{"compound": "the reaction NiCl* + H* → Ni* + HCl* on Ni-terminated δ-Ni2Si(100) (axes b < a < c)", "method": "r2SCAN+rVV10//rev-vdW-DF2", "remark": "the same calculation in rev-vdW-DF2 missed its lab check; the saddle is mainly another motion than the bond's breaking", "reaction barrier referenced to the separately adsorbed reactants [eV]": 1.47}
{"compound": "gaseous Zr(NH2)(NMe2)2", "system": "name: amidobis(dimethylamido)zirconium", "method": "B2GP-PLYP-D3(BJ)//ωB97X-D3(BJ)", "remark": "not checked against measurements", "vertical ionization potential [eV]": 5.32, "adiabatic ionisation energy [eV]": 5.29, "adiabatic electron affinity E_ea [eV]": 0.17, "anion vertical electron detachment energy (VEDE) [eV]": 0.31}
{"compound": "dehydrated surface of amorphous SiO₂ bearing strained, exposed Si centers and 1.4 free OH groups per square nanometer", "system": "tricarbonyl(trimethylenemethane)ruthenium adsorbed on a full inhibitor layer of aniline (bound by aniline → C6H6N* + H*; 1.4 per nm²), 1.45 nm² surface unit cell, gas-phase pressure of 10 Pa", "method": "transition-state theory on ωB97M-V//r2SCAN+rVV10", "remark": "not checked against measurements; one patch of a glass that a learned potential made; the slab has a lower form; with estimated vibrations", "log10 of the fractional coverage of physisorbed or chemisorbed intact molecules in equilibrium with the gas at 250 °C, not counting reactions": -7.7}
{"compound": "near-interface O vacancy with added NH, for a-Al₂O₃ on a-InGaZnO₄", "system": "d_int = 0.7 Å (in a-InGaZnO₄, from interface #2)", "method": "hybrid DFT (HSE06)", "remark": "one site in one model; the glass itself may hold the carrier; the passivant doesn't stay bonded at the defect; includes a wider rearrangement of the stack; an unsure charge correction; this method missed its lab check", "(+4/+2) charge transition level above the VBM of amorphous InGaZnO₄ [eV]": 0.56}
{"compound": "Al(Me-amd)Cl₂ on the Al/Ir-terminated IrAl(110) surface", "system": "Me-amd: N,N'-dimethylacetamidinate", "method": "rev-vdW-DF2", "remark": "this method missed its lab check", "ΔE_ads (negative for stable adsorption) [eV]": -2.12, "formation energy relative to Al(s), CH₄(g), NH₃(g), HCl(g) and H₂(g) [eV]": -1.17}
{"compound": "GeSi3", "space_group": "P-4m2", "system": "vanadium (V, which isn't a vacancy) on Si's site, an ordered alloy, on the 2g site with 2 Si + 2 Ge neighbours at a mean 2.38 Å, with the pure elements as reservoirs", "method": "hybrid DFT (HSE06)", "remark": "a hybrid suits this metal reservoir poorly; not checked against measurements", "formation energy ΔE_f with the Fermi level at the center of the bandgap [eV]": 1.80, "preferred defect charge q with the electron chemical potential at mid-gap [e]": -1, "defect formation energy at the valence band maximum (q = 0) [eV]": 2.18, "defect formation energy at the valence band maximum (q = -1) [eV]": 2.27}
{"compound": "NO on unpassivated TiN(100)", "system": "molecular adsorbate, areal density 0.86 nm⁻²", "method": "vdW-DF2", "d_min(N_ads-Ti_surf) [Å]": 1.86}
{"compound": "two-atom system of uncharged P and Pt in free space", "system": "for the lowest state found, signed by the polarity of the platinum end", "method": "scalar-relativistic r2SCAN", "dipole moment at R = 1.2 Å [D]": -0.62, "dipole moment at R = 1.3 Å [D]": -0.11, "dipole moment at R = 1.4 Å [D]": 0.19, "dipole moment at R = 1.5 Å [D]": 0.38, "dipole moment at R = 1.6 Å [D]": 0.48, "dipole moment at R = 1.8 Å [D]": 0.54}
{"compound": "reaction InCl₃(g) + SiH₂Cl₂(g) → In(SiHCl₂)Cl₂(g) + HCl(g)", "method": "transition-state theory with Eckart tunneling on CCSD(T)//ωB97X-D3(BJ)", "remark": "not checked against measurements; its basis overbinds saddles with such heavy atoms, so the barrier is probably too low", "log10 of the bimolecular rate constant in cm³/(molecule·s) at 100 °C (high-pressure limit)": -35.6, "log10 of the bimolecular rate constant in cm³/(molecule·s) at 200 °C (high-pressure limit)": -31.2, "log10 of the bimolecular rate constant in cm³/(molecule·s) at 300 °C (high-pressure limit)": -28.2, "log10 of the bimolecular rate constant in cm³/(molecule·s) at 400 °C (high-pressure limit)": -26.1}
{"compound": "F at the Al Σ3 (112)[11̄0] symmetric tilt GB (fcc)", "system": "Γ = 1/0.78 atoms/nm²", "method": "DFT (r2SCAN)", "remark": "not checked against measurements", "segregation energy to the free surface, referenced to a substitutional solute in bulk Al, most favourable site on either fracture surface (negative favours segregation) [eV]": -1.99}
{"compound": "Si", "system": "Cᵢ–Sb(Si) center, charge +2, spin 1/2, about Cs symmetry, nucleus: Sb with 4 Si at 2.57 to 2.68 Å, part of the defect, 3.86 Å from the atom with the most spin", "method": "r2SCAN on HSE06 geometries", "remark": "the isotropic part lacks core polarization; in a test radical the isotropic part was over 25% off the all-electron value", "isotropic ¹²¹Sb hyperfine coupling constant [MHz]": -18.3, "anisotropic HFCC A_dip(¹²¹Sb) (with A∥ = A_iso + 2A_dip) [MHz]": 0.86}
{"compound": "step in which adsorbed CH₂C(CH₂)CHO and adsorbed O react to give adsorbed CH₂C(CH₂)CO and adsorbed OH on Ru(0001)", "method": "RPBE//rev-vdW-DF2", "remark": "not checked against measurements", "ΔE_rxn (species adsorbed separately) [eV]": 0.47}
{"compound": "amorphous multicomponent oxide with In, Ga and Zn cations in a mole ratio of 3:1:2", "system": "Zn atom (bonded to 4 O; 2.86 Å from the defect) at an O vacancy (charge 0; the missing O was bonded to 1 In, 1 Ga and 2 Zn; nearest metals Ga at 1.7 Å, In at 1.9 Å, Zn at 2.4 Å, Zn at 2.9 Å and Zn at 2.9 Å)", "method": "DFT (r2SCAN)", "remark": "not checked against measurements; a learned potential made the glass; includes a lasting rearrangement of the glass; with the core hole its sign may differ", "initial-state Zn 1s binding energy relative to the average for zinc in the defect-free film [eV]": 0.34, "initial-state chemical shift of the Zn 1s XPS binding energy from the same atom's defect-free value [eV]": 0.40}
{"compound": "gaseous Ag(allyl)", "system": "name: (allyl)silver", "method": "ωB97X-D3(BJ)", "zero-point energy E_ZP [eV]": 1.892}
{"compound": "amorphous form of InGaZnO₄", "system": "O atom (bonded to 2 In, 1 Ga and 1 Zn; 3.65 Å from the defect) at interstitial H (charge -1; as a hydroxyl; nearest metals Zn at 2.4 Å, Ga at 2.5 Å, Ga at 2.5 Å, In at 2.7 Å and Zn at 3.2 Å)", "method": "DFT (r2SCAN)", "remark": "such values missed their lab check; a learned potential made the glass; metals trap two of the electrons, and in HSE06 such forms are almost never as stable as charge +1; includes a lasting rearrangement of the glass", "electric quadrupole coupling constant C_Q of the O-17 nucleus [MHz]": 1.82, "asymmetry η_Q of the quadrupole coupling tensor": 0.26}
{"compound": "AsB", "space_group": "F4̄3m, No. 216", "system": "Cd substituting for B at the (111) coherent twin boundary, rotation twin, q = -1", "method": "HSE06 on r2SCAN geometries (VASP)", "remark": "not checked against measurements; uncertain by about 0.005 eV from the potential step across the fault", "dopant segregation energy at the site closest to the fault plane, taken from the side of the polar fault with the lower dopant energy, negative values meaning segregation is favored [eV]": -0.149}